Mo7Cr in R-3m by mBEEF -> density of states within about 0.4 eV of the Fermi level 0.659 states/eV per atom
PtNi<sub>3</sub>Al<sub>4</sub> in I4/mmm, In on the Al site (InAl), 1 in 16 by vdW-DF2 -> density of states within about 0.4 eV of the Fermi level 0.427 states/eV per atom
Ti<sub>2</sub>Co<sub>3</sub>NiAl<sub>10</sub> in Amm2 by HSE06 -> density of states within about 0.4 eV of the Fermi level 0.285 states/eV per atom, energy of mixing from TiNi2Al5 and TiCo2Al5 in the I4/mmm structure 7.384 meV/atom
CsUTiTe5 in Pmma by PBEsol+SOC -> density of states within about 0.4 eV of the Fermi level 0.884 states/eV per atom, largest spin moment on one atom 1.294 μB, largest orbital moment on one atom, in size 1.758 μB
La<sub>2</sub>Ir<sub>3</sub>CuAl<sub>4</sub> in C222, neutral Cu antisite on the Al site (CuAl) (site 1 of 3), 30-atom cell by PBEsol -> density of states within about 0.4 eV of the Fermi level 0.638 states/eV per atom
Ti<sub>2</sub>GeN in R-3m by GAM -> density of states within about 0.4 eV of the Fermi level 0.724 states/eV per atom
Ba<sub>3</sub>ScRu<sub>2</sub>O<sub>9</sub> in P-3m1, neutral O vacancy (VO) (next to 1 Ru and 1 Sc), 30-atom cell by r2SCAN -> density of states within about 0.4 eV of the Fermi level 0.256 states/eV per atom, spin polarisation near the Fermi level 8.35 %, net spin moment of the cell 1.53 μB, largest spin moment on one atom 1.786 μB
MoN in P6<sub>3</sub>/mmc, neutral Mo vacancy (VMo) (site 2 of 2), 32-atom cell by AM05 -> density of states within about 0.4 eV of the Fermi level 0.403 states/eV per atom
LuPd<sub>2</sub>Si<sub>2</sub> in I4/mmm, neutral Pd self-interstitial (Pd<sub>i</sub>), 25-atom cell by optB88-vdW -> density of states within about 0.4 eV of the Fermi level 0.446 states/eV per atom
KFeF<sub>3</sub> in Pm-3m, Ba on the K site (BaK), 1 in 8 by WC -> density of states within about 0.4 eV of the Fermi level 0.681 states/eV per atom, spin polarisation near the Fermi level -99.98 %, net spin moment of the cell 31 μB, largest spin moment on one atom 3.552 μB
Ni3Ti-type TiPt<sub>3</sub>, Ga on the Pt site (GaPt) (site 1 of 2), 1 in 24 by HSE06 -> density of states within about 0.4 eV of the Fermi level 0.376 states/eV per atom
Ti<sub>2</sub>V<sub>2</sub>AlN<sub>3</sub> in P6<sub>3</sub>/mmc by OFR2 -> density of states within about 0.4 eV of the Fermi level 0.545 states/eV per atom